Computed values

Crystal, Symmetry, System, Functional, Result
B2 lithium auride, -, spin-restricted, r2SCAN+rVV10, density 11.69 g/cm³; cohesive energy 3.21 eV/atom; states at Fermi level 0.224 per eV per atom
Cs3Ga2Sb3, P-62m, -, r2SCAN+rVV10, shear modulus 11 GPa; Young's modulus 28 GPa